Simulation summary

Q: What does PET-OMat-S (machine-learned potential) give for trigonal NbZr3Ti2N6 (space group P-3m1, no. 164)?
A: The bulk modulus B is 253 GPa.